First-principles data

Formula  Space group  Case  Method  Largest atomic spin magnetic moment [μB]  experimental value
rutile NiF2  P42/mnm  -  PBEsol+U  1.822  ordered moment = 2 μB (rutile, for Ni)
Mn<sub>5</sub>FeSn<sub>2</sub>  Amm2  at a pressure of 15 GPa  r2SCAN  1.980  -